DFT results

Compound & Symmetry & System & Method & Remark & Result \\
\hline
fluorinated monoclinic HfO2(001), with 7.6 bridging F per nm² & - & surface Hf atom (bonded to 4 O and 2 F, and to Cl of the adsorbate; 1.0 Å below the adsorbate-free surface's top heavy atom) beside intact adsorbed TiCl4, coverage 0.95 per nm² & r2SCAN+rVV10 & one of several forms of this termination; the surface is metastable, as it has a lower form & length of the shortest hafnium–oxygen bond 1.93 angstrom; longest Hf–O bond length 2.27 angstrom; length of the shortest hafnium–fluorine bond 2.09 angstrom; longest Hf–F bond length 2.16 angstrom; bond length between surface Hf and adsorbate Cl 2.69 angstrom \\
uncovered (111) face of copper & - & surface Cu atom (bonded to 9 Cu, and to Ga of the adsorbate; level with the adsorbate-free surface's top heavy atom; one of 3 alike) beside reacted GaBr3 (split into BrGa (on Cu) and 2 × Br (on Cu)), coverage 1.14 × 10¹⁴ cm⁻² & RPBE ΔSCF on r2SCAN+rVV10 geometries & its lab check passed, but had no case like this; other products may be lower & Cu 2p3/2 BE (vs. EF, one-point calibration to experiment) 932.95 eV; EB(Cu 2p3/2) − EB(substrate Cu 2p3/2) 0.14 eV \\
rutile SnO2 & P42/mnm & In on Sn's site next to Sb on Sn's site, charge +1, spin 1/2, about Cs symmetry, nucleus: Sn with 6 O at 2.04 to 2.12 Å, 4.88 Å from the atom with the most spin, mean of 2 alike & PBEsol on HSE06 geometries & the isotropic part lacks core polarization & isotropic ¹¹⁹Sn hyperfine coupling constant A_iso 22.8 MHz; ¹¹⁹Sn dipolar hyperfine coupling T (A∥ = a_iso + 2T) -0.18 MHz \\
amorphous In-Ga-Zn oxide (In:Ga:Zn = 3:2:1) & - & 12 Zn atoms, defect-free, quenched sample 5 & r2SCAN with semicore states & such values missed their lab check; a learned potential made the glass & mean absolute ⁶⁷Zn quadrupolar coupling constant C_Q over all sites 20.9 MHz; ⁶⁷Zn QCC C_Q (mean magnitude over the 6 atoms with oxygen coordination number 4) 23.2 MHz; ⁶⁷Zn QCC C_Q (mean magnitude over the 5 atoms with oxygen coordination number 5) 18.2 MHz \\
cyclo[CH(SiI₃)CHCHCHCH]* → (Cp)* + SiI₃* on the Mo/Si-terminated tetragonal MoSi₂(110) surface & - & - & rev-vdW-DF2 & not checked against measurements & reaction energy relative to isolated adsorbed species, without coadsorbate interactions -0.94 eV \\
α-cristobalite SiO₂(101) with 2.4 trimethylsilyl-capped oxygen atoms and 2.4 OH groups per nm² & - & band of the Si-O stretch of O bonded to Hf and Si (mixed with the Hf-O stretch of O bonded to Hf and Si; one mode per cell) at the reacting site after the step O-H* + HfCl4 → O-HfCl3* + HCl, computational cell 1.6 nm² in area & PBEsol & such values missed their lab check in r2SCAN+rVV10; one of several forms of this termination; the product may have lower forms & ω_harm 961 cm⁻¹ \\
reaction MoCp2Cl2* + H* → MoCp2Cl* + HCl* on Mo(110) precovered with 11.4 H per nm² & - & slab area 1.75 × 10⁻¹⁴ cm² per cell & RPBE//rev-vdW-DF2 & a lower path, on which other bonds change too, may exist; the clean surface was searched harder than the layer; only an estimate, as no saddle converged; it binds differently on the clean surface; the clean surface's cell may differ in width; the clean surface's value is doubtful & transition-state energy relative to that on the clean surface, both referenced to the gas phase 1.36 eV \\
bare (0001)-oriented β-Si₃N₄ surface & - & surface Si atom (bonded to 3 N, and to F of the adsorbate; 0.2 Å below the adsorbate-free surface's top heavy atom; Si-N 1.72 to 1.78 Å, Si-adsorbate F 1.56 Å) beside reacted SF6 (split into F2S (on N) and 4 × F (on Si)), coverage 0.67 × 10¹⁴ cm⁻² & PBEsol ΔSCF on r2SCAN+rVV10 geometries & its lab check passed, but had no case like this; the surface is metastable, as it has a lower form; other products may be lower & BE(Si 2p3/2) relative to E_vac of the surface prior to adsorption (single-line experimental calibration) 107.93 eV; EB(Si 2p3/2) − EB(substrate Si 2p3/2) 1.20 eV \\
α-alumina & R3̄c & Rh_Al center, charge -1, spin 1/2, about C1 symmetry, nucleus: O with 3 Al at 1.77 to 1.89 Å and 1 Rh at 2.16 Å, 2.16 Å from the atom with the most spin & HSE06 & - & ¹⁷O A_iso -76.7 MHz; ¹⁷O anisotropic HFCC A_aniso (A∥ = A_iso + 2A_aniso) -14.0 MHz; ¹⁷O CQ 2.17 MHz; quadrupole asymmetry parameter 0.57; N↑ − N↓ in the atom's Voronoi cell 0.082 electrons; s contribution to the site's PAW-sphere spin magnetisation 0.009 electrons \\
BiSbTe₃ & P2/m & W_Sb center, ordered alloy, at the chemical-potential limit that minimizes the defect formation energy, μ_W = 0 eV and μ_Sb = -0.08 eV referenced to the elements & r2SCAN+rVV10 with HSE06 band edges & an unsure finite-size correction; a lower state may be missing; not checked against measurements & defect formation energy at the valence band maximum (q = -1) 2.93 eV \\
(CH₃)₂NNH₂(a) → CH₃N(CH₂)NH₂(a) + H(a) on Rh(111) precovered with 1.3 hexafluoroacetylacetonato ligands/nm² & - & 1.57 nm² cell, hfac: hexafluoroacetylacetonate & RPBE//rev-vdW-DF2 & - & activation energy from the adsorbed reactant 0.99 eV \\
bixbyite In2O3 & Ia-3 & Al on In's site next to Mo on In's site, charge +2, spin 1/2, on the In site with 6 O at a mean 2.18 Å and the In site with 6 O at a mean 2.19 Å, about C1 symmetry, nucleus: In with 6 O at 2.11 to 2.28 Å, 3.38 Å from the atom with the most spin & HSE06 & - & NQCC of ¹¹⁵In 140 MHz; quadrupole asymmetry parameter 0.67; N↑ − N↓ in the atom's Voronoi cell 0.011 electrons; s contribution to the site's PAW-sphere spin magnetisation 0.008 electrons; site-projected net spin of p character (PAW sphere) 0.005 electrons; d-orbital spin population in the atom's PAW sphere 0.001 electrons \\
2H-MoTe2 (P63/mmc) with V on 4.17% of the Mo sites (5.4×10²⁰ cm⁻³) & - & bulk layered crystal, periodic array of neutral dopants, at the undoped r2SCAN+rVV10 lattice, no spin-orbit coupling & TASK on r2SCAN+rVV10 geometries & the same calculation in HSE06 missed its lab check; the sampled k-points may miss some valleys & absorption-edge blueshift for the pristine host with as many holes and a uniform compensating background 0.103 eV; optical effective mass for the same hole doping modelled by a uniform neutralising background instead of dopants 1.13 mₑ; bare plasma energy of the undoped host with the same number of holes in jellium 0.812 eV \\
LaCl3(10-10) & - & reaction La(CH3COO)2* + Cl* → La vacancy + LaCl(CH3COO)2(g) at a top La atom (originally bonded to 8 Cl), 1.96 nm² cell & ωB97M-V//r2SCAN+rVV10 & not checked against measurements & energy change on desorption of the etch product 5.54 eV \\
a-InGaZnO (In:Ga:Zn = 2:1:2) & - & In atom (bonded to 6 O; to 5 O without the defect; 3.92 Å from the defect) at an O vacancy (charge 0; the missing O was bonded to 2 In and 1 Zn; nearest metals In at 1.9 Å, Zn at 2.3 Å, Zn at 2.6 Å, In at 2.7 Å and Zn at 3.2 Å) & r2SCAN & not checked against measurements; a learned potential made the glass; it may ionize in a larger cell; with the core hole its sign may differ & In 1s binding energy shift without final-state effects, relative to the In average in the defect-free film -0.19 eV; initial-state In 1s core-level shift (CLS) from the same atom's binding energy in the pristine structure -0.34 eV \\
TiCl₄(ads) → TiCl₃(ads) + Cl(ads) on TiSi₂(111) (C54 phase, Si termination, H precoverage 17.6 nm⁻²) & - & slab area 1.36 × 10⁻¹⁴ cm² per cell & r2SCAN+rVV10//rev-vdW-DF2 & the same calculation in rev-vdW-DF2 missed its lab check on clean surfaces' barriers; the layer has a lower arrangement that the search missed; the barrier may be too high, as the path starts above the reactants' lowest state; the surface itself rearranges; the search may have missed a lower arrangement of the layer; may include a further rebuilding of the surface & ETS − E(gas-phase reactant) 0.29 eV \\
monoclinic zirconia & - & Co_Zr center, charge +2, spin 5/2, about C1 symmetry, nucleus: O with 1 Co at 1.92 Å and 3 Zr at 2.21 to 2.40 Å, 1.92 Å from the atom with the most spin & HSE06 & a lower, rearranged state exists; the ground state is unsure & site-projected net spin of p character (PAW sphere) 0.046 electrons \\
stibnite Sb2S3 & Pnma & Al on Sb's site, on the 4c site with 5 S neighbours at a mean 2.70 Å, with chemical potentials relative to the elements of 0 eV for Al and 0 eV for Sb & r2SCAN+rVV10 with HSE06 band edges & a lower state may be missing; not checked against measurements & defect formation energy at the valence band maximum (q = 0) -1.73 eV; defect formation energy at the valence band maximum (q = -1) -0.01 eV; defect formation energy at the valence band maximum (q = -2) 1.33 eV; defect formation energy E^f for a mid-gap Fermi level -1.73 eV \\
a-InGaZnO (In:Ga:Zn = 4:1:1) & - & In atom (bonded to 5 O at 2.01 to 2.19 Å), pristine structure from quench run 7 & r2SCAN with semicore states & such values missed their lab check, which had only other elements; a learned potential made the glass & C_Q (e²qQ/h) of ¹¹⁵In 327 MHz \\
O vacancy with added S near the amorphous HfO₂/amorphous In₂O₃ interface & - & in the amorphous HfO₂, 5.4 Å away from interface 1 & r2SCAN & one site in one model; a nearby site is lower; a lower state of another sort isn't counted; a lower structure may be missing; the defect moves or rebonds away from this site; includes a wider rearrangement of the stack; an unsure charge correction; its depth differs with its charge; not checked against measurements & energy required to remove the S atom to a free atom, with the Fermi level at the VBM of amorphous In₂O₃ 8.34 eV; sulfur binding energy (positive when bound, relative to the free atom) for a midgap Fermi level in amorphous In₂O₃ 6.09 eV; binding energy of S relative to a free S atom (positive if bound), Fermi level at the CBM of amorphous In₂O₃ 3.84 eV \\
a-InGaZnO (In:Ga:Zn = 2:3:1) & - & O atom (bonded to 1 In and 3 Ga at 1.81 to 2.28 Å), pristine structure from quench run 8 & LAK on r2SCAN geometries & such values missed their lab check; a learned potential made the glass & C_Q(¹⁷O) -2.06 MHz \\
uncovered (111) face of palladium & - & surface Pd atom (bonded to 9 Pd, and to W of the adsorbate; 0.1 Å above the adsorbate-free surface's top heavy atom; one of 2 alike) beside the adsorbed product of the step WCl5 → WCl4* + Cl*, coverage 0.95 × 10¹⁴ cm⁻² & PBEsol ΔSCF on r2SCAN+rVV10 geometries & its lab check passed, but had no case like this; the product may have lower forms & Pd 3d5/2 BE (vs. EF, one-point calibration to experiment) 334.98 eV; EB(Pd 3d5/2) − EB(substrate Pd 3d5/2) -0.10 eV \\
2D HfOBr₂ (monolayer, NbOI₂ prototype) & - & undistorted form, cell fixed to the polar phase & PBEsol & not checked against measurements; it has no polar well & relative energy (polar phase set to zero) 0.0 meV per 8-atom cell \\
IGZO (InGaZnO₄) & P2/m & S_O center, Ga and Zn ordered in rows, charge 0, Cs symmetry, atom: the defect's S, with 1 Ga and 3 In as neighbours & r2SCAN & the structure may be metastable in r2SCAN & Einstein frequency along the stiffest axis (all other atoms fixed) 448 cm⁻¹; Einstein wavenumber along the intermediate principal axis (all other atoms fixed) 300 cm⁻¹; lowest vibrational wavenumber from the single-atom partial Hessian (all other atoms frozen) 292 cm⁻¹ \\
insertion AlCl₃(g) + GeH₂(g) → Al(GeH₂Cl)Cl₂(g) & - & - & r2SCAN-D4//ωB97X-D3(BJ) & the same calculation in ωB97M-V missed its lab check on activation energies & ΔHTS (298 K, singlet, step 2 of 2, vs. separated reactants) -118.5 kJ/mol \\
amorphous indium zinc oxide with an atomic In:Zn ratio of 1:2 & - & O atom (bonded to 1 In and 3 Zn; to 2 In and 2 Zn without the defect; 2.45 Å from the defect) at an O vacancy holding two H (charge +2; as one H on metal and a hydroxyl; the missing O was bonded to 1 In and 3 Zn; nearest metals Zn at 1.9 Å, Zn at 2.0 Å, In at 2.2 Å, Zn at 2.2 Å and Zn at 2.8 Å) & r2SCAN & not checked against measurements; a learned potential made the glass; without the cell's charged background, about 0.2 eV higher per unit of positive charge; with the core hole its sign may differ & O 1s binding energy shift without final-state effects, relative to the O average in the defect-free film 0.63 eV; initial-state O 1s core-level shift (CLS) from the same atom's binding energy in the pristine structure 0.48 eV \\
O_i point defect near the interface of a-Al₂O₃ on a-InGaZn₄O₇ & - & depth of 4.4 Å in amorphous Al₂O₃ from interface 1, 3 Al neighbor(s) in charge state +2, 4 Al neighbor(s) in charge state -2 & HSE06 & one site in one model; the defect moves or rebonds away from this site; its depth differs with its charge; this method missed its lab check & disproportionation energy U_eff for 2 D^q → D^(q+1) + D^(q−1), q = 0 1.54 eV \\
CoSi2 & Fm-3m & Ni migration by the vacancy mechanism, starting from Ni on Si's site and a vacancy of Si, whose lowest pair has Ni moved to Co's site & r2SCAN & - & Bader charge of Ni in the lowest-energy configuration -0.70 e; local magnetic moment on Ni in the most stable configuration 0 μ_B; ΔV_rel (ground state) -6.8 Å3; shortest Ni-Si distance in the lowest-energy state 2.27 angstrom; shortest Ni-Co distance in the lowest-energy state 2.61 angstrom \\
SiO2 on Si0.75Ge0.25(001) strained to Si & - & Si atom (bonded to 4 O at 1.61 to 1.63 Å; 5.2 Å from the defect's centre; 1.4 Å into the amorphous SiO2 from the interface) at interstitial H (charge 0; spin moment 1 μB; 0.9 Å into the amorphous SiO2 from the interface) in a stack & PBEsol ΔSCF on HSE06 geometries & atoms' shifts narrowly missed their lab check; one small model of the interface; the alloy is an ordered stand-in; the mean of any spin-split line; the frozen core made Si's shifts 12% too large in test molecules; includes this model's interface dipole & Si 2p XPS peak shift towards higher binding energy from the mean peak position inside defect-free Si₀.₇₅Ge₀.₂₅ 3.40 eV \\
4H-SiC & P63mc & Al on Si's site, 4H polytype, charge 0, spin 1/2, on the hexagonal site of Si, about C1 symmetry, nucleus: C with 4 Si at 1.89 to 1.90 Å, 6.25 Å from the atom with the most spin & r2SCAN on HSE06 geometries & the cell is far too small for this state; sensitive to the k-mesh & N↑ − N↓ in the atom's Voronoi cell 0.039 electrons \\
zinc-blende gallium arsenide & F4̄3m & Ag_Ga center, spin-1/2 center with charge -1 and roughly C1 symmetry & r2SCAN on HSE06 geometries & sensitive to the k-mesh & N↑ − N↓ summed over all Ag atoms 0.13 electrons; N↑ − N↓ summed over all As atoms 0.76 electrons; N↑ − N↓ summed over all Ga atoms 0.11 electrons \\
wurtzite GaN & P63mc & Mn on Ga's site next to interstitial Li, charge 0, spin 5/2, about Cs symmetry, nucleus: Ga with 4 N at 1.91 to 1.97 Å, 3.04 Å from the atom with the most spin & HSE06 & the sign means little, as η is near 1 & ⁶⁹Ga quadrupolar coupling constant CQ -6.50 MHz; quadrupole asymmetry parameter 0.91 \\